{"formula": "gaseous HfC17H35NO5 in the saturated vapor over solid Hf2(C8H14NO2)2(OiPr)6 (C8H14NO2 has SMILES COCCN=C(C)C=C(C)[O-])", "case": "hypothetical molecular crystal built by substitution in the Zr analogue's structure, P-1, 1 f.u. in the primitive cell", "xc": "rev-vdW-DF2", "remark": "this method missed its lab check on differences between like compounds; melting and decomposition are ignored; this method overstates metal-organics' vapor pressures, on average over tenfold; this functional's sublimation energies depend on the pseudopotentials", "mol. frac. at temp. where VP is 1 Torr": 0.99}
{"formula": "gaseous YC14H19O in the saturated vapor over solid Y2(OtBu)2(C5H5)4", "case": "molecular crystal, space group P21/c, 2 formula units per primitive cell, hypothetical packing copied from the Er analogue", "xc": "PBE0-D4//rev-vdW-DF2", "remark": "the same calculation in rev-vdW-DF2 missed its lab check on differences between like compounds; melting and decomposition are ignored; this method overstates metal-organics' vapor pressures, on average over tenfold; a very soft mode may overstate the entropy and pressure", "mol. frac. at temp. where VP is 1 Torr": 0.52}
{"formula": "gaseous Ga2(C7H17N2O)2(Me)4 in the saturated vapor over solid Ga2(C7H17N2O)2(Me)4 (C7H17N2O has SMILES CN(C)CC([O-])CN(C)C)", "case": "molecular crystal, space group P-1, 1 formula unit per primitive cell, hypothetical packing copied from the In analogue, an ordered model of a disordered crystal", "xc": "r²SCAN-D4//rev-vdW-DF2", "remark": "the same calculation in rev-vdW-DF2 missed its lab check on differences between like compounds; melting and decomposition are ignored; this method overstates metal-organics' vapor pressures, on average over tenfold", "mol. frac. at temp. where VP is 1 Torr": 0.017}
{"formula": "gaseous ZnBr2 in the saturated vapor over solid ZnBr2", "case": "extended framework, space group I41/acd, primitive cell containing 16 formula units", "xc": "rev-vdW-DF2", "remark": "this method missed its lab check on differences between like compounds; melting and decomposition are ignored; this functional's sublimation energies depend on the pseudopotentials", "mol. frac. at temp. where VP is 1 Torr": 1}